DFT results

Formula  Symmetry  Case  Method  Result
Ca3Ga2Ge3O12  Ia-3d  at 600 K  r2SCAN meta-GGA  phonon frequency below which 50% of the heat is carried for a grain size of 100 nm 75 cm⁻¹; phonon frequency below which 90% of the heat is carried for a grain size of 100 nm 205 cm⁻¹
Ba2La(CO3)3F  P21/m  at 300 K  r2SCAN meta-GGA  phonon frequency below which 90% of the heat is carried for a grain size of 100 nm 138 cm⁻¹
K<sub>2</sub>SrP<sub>2</sub>O<sub>6</sub>  C2/m  300 K  r2SCAN meta-GGA  phonon frequency below which 50% of the heat is carried for a grain size of 100 nm 79 cm⁻¹
CaMoN<sub>3</sub>  C2/m  600 K  r2SCAN meta-GGA  phonon frequency below which 50% of the heat is carried for a grain size of 100 nm 96 cm⁻¹; phonon frequency below which 90% of the heat is carried for a grain size of 100 nm 437 cm⁻¹
Ni<sub>3</sub>Se<sub>4</sub>O<sub>10</sub>Cl<sub>2</sub>  C2/m  300 K  r2SCAN+U  phonon frequency below which 90% of the heat is carried for a grain size of 100 nm 298 cm⁻¹
potassium beryllium phosphate (KBePO<sub>4</sub>)  Pna2<sub>1</sub>  300 K  r2SCAN meta-GGA  phonon frequency below which 50% of the heat is carried for a grain size of 100 nm 109 cm⁻¹
alpha-cristobalite SiO2  P41212  at 300 K  r2SCAN meta-GGA  phonon frequency below which 50% of the heat is carried for a grain size of 100 nm 104 cm⁻¹; phonon frequency below which 90% of the heat is carried for a grain size of 100 nm 417 cm⁻¹
palladium(II) nitrate (Pd(NO<sub>3</sub>)<sub>2</sub>)  P2<sub>1</sub>/c  300 K  r2SCAN+rVV10  phonon frequency below which 50% of the heat is carried for a grain size of 100 nm 61 cm⁻¹; phonon frequency below which 90% of the heat is carried for a grain size of 100 nm 183 cm⁻¹
Cr2(CN2)3  R-3c  at 300 K  r2SCAN meta-GGA  phonon frequency below which 50% of the heat is carried for a grain size of 100 nm 120 cm⁻¹; phonon frequency below which 90% of the heat is carried for a grain size of 100 nm 253 cm⁻¹
K<sub>2</sub>ScSi<sub>4</sub>O<sub>10</sub>F  I4/m  300 K  r2SCAN meta-GGA  phonon frequency below which 50% of the heat is carried for a grain size of 100 nm 107 cm⁻¹
bismuth metaphosphate (BiP<sub>3</sub>O<sub>9</sub>)  P2<sub>1</sub>/c  600 K  r2SCAN meta-GGA  phonon frequency below which 90% of the heat is carried for a grain size of 100 nm 778 cm⁻¹
Cd<sub>3</sub>Al<sub>2</sub>Si<sub>3</sub>O<sub>12</sub> garnet  -  300 K  r2SCAN meta-GGA  phonon frequency below which 50% of the heat is carried for a grain size of 100 nm 64 cm⁻¹; phonon frequency below which 90% of the heat is carried for a grain size of 100 nm 348 cm⁻¹
alpha-sodium disilicate  -  300 K  r2SCAN meta-GGA  phonon frequency below which 50% of the heat is carried for a grain size of 100 nm 89 cm⁻¹
α-bismuth triborate  -  300 K  r2SCAN meta-GGA  phonon frequency below which 50% of the heat is carried for a grain size of 100 nm 72 cm⁻¹; phonon frequency below which 90% of the heat is carried for a grain size of 100 nm 589 cm⁻¹
Y<sub>3</sub>Al<sub>3</sub>Cr<sub>2</sub>O<sub>12</sub>  Ia-3d  600 K  r2SCAN+U  phonon frequency below which 50% of the heat is carried for a grain size of 100 nm 73 cm⁻¹; phonon frequency below which 90% of the heat is carried for a grain size of 100 nm 270 cm⁻¹
strontium sulfate (SrSO<sub>4</sub>)  P6<sub>4</sub>22  300 K  r2SCAN meta-GGA  phonon frequency below which 50% of the heat is carried for a grain size of 100 nm 62 cm⁻¹